Calculations on CmPd3 (No. 221) with GGA-PBEsol (remark: doubtful) yield an average DOS within approximately ±0.4 eV of the Fermi level of 0.672 states/eV per atom.
Calculations on a neutral vacant phosphorus site (VP) (next to 3 Al and 3 In) in ordered In0.75Al0.25P (No. 166) (32-atom cell) with GGA-PBEsol yield an average DOS within approximately ±0.4 eV of the Fermi level of 0.352 states/eV per atom.
With r2SCAN+SOC, we obtain for a neutral vacant sulfur site (VS) (next to 4 Mo) in Chevrel-phase YMo6S8 (30-atom cell) an average DOS within approximately ±0.4 eV of the Fermi level of 0.360 states/eV per atom.
Calculations on a neutral In vacancy in MgSc2In (Pmmm) (32-atom cell) with r2SCAN meta-GGA yield an average DOS within approximately ±0.4 eV of the Fermi level of 0.911 states/eV per atom.